Calculated properties

Crystal  Space group  Case  Functional  Result
SrBiBS4  P-1  neutral S-on-Bi antisite, 28-atom cell  MS0  net spin magnetic moment per cell 0.999 μ_B; maximum local spin moment 0.282 μ_B
As1 Ba1 Cu1  #198  O(i)×, 24-atom cell, from the pure elements  PBEsol  formation energy E_f -2.40 eV
N4 Sc1 Zr4  #87  -  PBEsol  near-Fermi-level density of states (DOS, window half-width ≈ 0.2 eV) 0.368 states/eV per atom; isotropic shear modulus μ (Hill approximation) 131.7 GPa; VRH-averaged elastic modulus E 326.3 GPa; C11 375.6 GPa; C12 121.6 GPa; C13 106.1 GPa
MgZnS2  I-42d  (110) surface, 9.8 Å film  PBEsol  E_surf 0.58 J/m²
As1 Hf1 Rh1  #189  -  r2SCAN+D3(BJ)-ATM  theoretical energy band gap 0.00 eV
ordered Ta0.75Nb0.25  #123  -  r2SCAN  cell length a 4.681 Å; lattice parameter c 3.300 Å
ZnB2C8N8 (zinc tetracyanoborate)  #164  ultrathin sheet, 2 layers  r2SCAN+D3(BJ)  theoretical Eg^dir 5.235 eV
Sr2Ni4Ga3Sn  C222  Tl substituting for Ga (4-fold site), 1 in 9  WC  near-Fermi-level density of states (DOS, window half-width ≈ 0.4 eV) 0.586 states/eV per atom